DFT results

[B2GP-PLYP-D3(BJ)//ωB97X-D3(BJ)] H atom elimination from BHI2 upon gas-phase electron capture to leave the BI2⁻ anion (remark: not checked against measurements): Eth (thermochemical, 0 K) = 2.48 eV
[r2SCAN+rVV10] OCH3-terminated α-cristobalite SiO2(101) (4.9 OCH3/nm²), 1.63 nm² cell: slab highest occupied molecular orbital (HOMO) energy, E − E_vac = -6.72 eV, conduction-band edge of the slab with respect to the vacuum level = -0.47 eV
[harmonic transition-state theory on rev-vdW-DF2] SiCl3(a) → SiCl2(a) + Cl(a) on the Cu(111) facet (remark: this method missed its lab check on barriers): log10 kf(200 °C) in s⁻¹ = 10.6, log10 kf(300 °C) in s⁻¹ = 11.0, log10 kf(400 °C) in s⁻¹ = 11.3, log10(k_rev/s⁻¹) at 300 °C, per site at unit coverages = 10.2
[r2SCAN+rVV10//rev-vdW-DF2] splitting of adsorbed CH3CHCH into adsorbed CH2CHCH and one hydrogen adatom on the silicon-terminated (10-11) plane of hexagonal MoSi2 (remark: the same calculation in rev-vdW-DF2 missed its lab check): activation barrier relative to the adsorbed reactant = 1.32 eV